DFT results

At the r²SCAN level, CsRbKIrBr6 (space group F-43m) (remark: doubtful: the cell and its end members may not have kept one structure) shows a mixing energy relative to Cs2KIrBr6 and Rb2KIrBr6 in the Fm-3m structure of 0.378 meV per atom.